Computed values

[GGA-PBEsol] Ca8Pd5AuZn2 [Fmm2]: formation energy per atom = -0.58 eV atom⁻¹
[GGA-PBEsol] Cu3N [Pm-3m], tungsten incorporated on the copper sublattice (WCu), 1 in 24 (remark: doubtful: the moment doesn't fit the electron count, so bands are partly filled on this k-mesh): cell spin magnetic moment = 1.444 Bohr magnetons, largest single-site spin moment (m_max) = 0.512 Bohr magnetons
[HSEsol+SOC] RuN2(100) surface [Pnnm], 10.2 Å film: computed bandgap energy = 0.00 eV
[optB88-vdW] Au5GaSn4 [P1], neutral antisite tin on the gold sublattice (SnAu) (site 5 of 5), 30-atom cell, from the pure elements (remark: doubtful: it includes the strain energy of another functional's geometry): formation energy = 1.06 eV
[WC] Au4Ag5InSn2 [P3m1], gallium incorporated on the tin sublattice (GaSn) (site 1 of 2), 1 in 8: density of states N(E) averaged over approximately EF ± 0.4 eV = 0.296 states/eV per atom
[AM05] 8H-SiC [P63mc], selenium incorporated on the carbon sublattice (SeC) (site 4 of 4), 12.5% Se (remark: doubtful): cell spin magnetic moment = 0.171 Bohr magnetons, largest single-site spin moment (m_max) = 0.056 Bohr magnetons
[HSE] LiTiNO [Pmmn], neutral antisite titanium on the lithium sublattice (TiLi), 32-atom cell, from the pure elements (remark: doubtful: it includes the strain energy of another functional's geometry): formation energy = -0.64 eV
[r²SCAN] Mg3ZrIr4 [P4/mmm], neutral magnesium vacancy (VMg) (site 3 of 3), 32-atom cell, from the pure elements: formation energy = 3.56 eV
[HSE03] Ru2PtNiAl4(11-20) surface [R-3m], 10.5 Å film: workfunction = 4.91 eV
[PBEsol+DMFT] MnFe11Ir4 [Pm-3m]: maximum dynamically screened moment of a d shell in the paramagnetic state = 3.308 Bohr magnetons, largest instantaneous d-shell moment m_inst = 3.544 Bohr magnetons
[HSE] CaPd6Sn6 [C2/m], In substituting for Sn (site 2 of 3), 1 in 12: substitution energy = -0.15 eV
[GGA-PBEsol] Ti3MoRh2 [P4/mmm]: computed bandgap energy = 0.00 eV
[HSEsol] CdHg2ZnS4 [P3m1]: computed bandgap energy = 1.03 eV
[r2SCAN+rVV10] Cr2S3Se [P3m1], neutral antisite selenium on the chromium sublattice (SeCr) (next to 3 S and 3 Se), 24-atom cell, from the pure elements (remark: doubtful: the cells may be in different spin or electronic states, so their differences needn't come from the stated change): formation energy = 4.59 eV
[HSE] ZnGaAsS(11-20) surface [R3m], 13.7 Å film: IP = 5.75 eV
[r²SCAN] In2ScPd3 [P4/mmm]: cell volume per atom = 17.7 Å³ per atom
[GGA-PBEsol] BaAlSiH [P3m1]: median photon energy of the optical transitions = 2.595 eV
[r2SCAN+D3(BJ)] WSTe(110) surface [F-43m], 9.0 Å film: surface energy σ = 1.13 J m⁻²
[HSE] NaMg2AlS4(100) surface [I-42m], 12.0 Å film: nearest-neighbor distance averaged over all atoms = 2.351 Å, film thickness measured between the outermost atomic centers = 11.62 Å, minimum nearest-neighbour distance = 2.194 Å
[r²SCAN] LaScNi2Sn2(10-10) surface [P-3m1], 15.3 Å film: surface energy σ = 1.64 J m⁻²
[GGA-PBEsol] Ti6Ni7Al16 [Fm-3m], Ge substituting for Al (12-fold site), 1 in 16: density of states N(E) averaged over approximately EF ± 0.4 eV = 0.429 states/eV per atom
[r²SCAN] Ge7SSe5Te [Cm], neutral antisite germanium on the selenium sublattice (GeSe) (site 3 of 5), 42-atom cell, from the pure elements (remark: doubtful: it includes the strain energy of another functional's geometry): formation energy = 1.55 eV
[rVV10] Ti2WMoTe8 [Pmm2]: density of states N(E) averaged over approximately EF ± 0.4 eV = 0.756 states/eV per atom
[HSEsol] Au4Si [I-42m], (110) surface, 12.0 Å film: density of states N(E) averaged over approximately EF ± 0.2 eV = 0.097 states/eV per atom
[r2SCAN+D3(BJ)] HfSnS4 [C2/c], 2D sheet, 1 layer: IP = 7.04 eV
[GGA-PBEsol] Ru4Zn2GaGe [P4/mmm]: density of states N(E) averaged over approximately EF ± 0.4 eV = 0.991 states/eV per atom
[r²SCAN] Ca5Bi3O [Fmmm], tungsten incorporated on the bismuth sublattice (WBi) (9-fold site), 1 in 12: substitution energy = 7.48 eV
[MACE-MPA-0 (machine-learned potential)] L10 NbIr, lithium incorporated on the niobium sublattice (LiNb), 1 in 16: substitution energy = 0.83 eV
[LDA] Sn4SbAs2 [I-42m], (101) surface, 15.7 Å film: workfunction = 4.40 eV
[GGA-PBEsol] Mn3Zn2Ga2(100) surface [C2/m], 13.4 Å film: workfunction = 4.31 eV
[HSE12] NaLi2LaP2 [P-3m1], (11-20) surface, 4.3 Å film: computed bandgap energy = 2.07 eV
[r2SCAN+D3(BJ)] ZrTa2N4 [Cmcm]: density of states N(E) averaged over approximately EF ± 0.4 eV = 0.365 states/eV per atom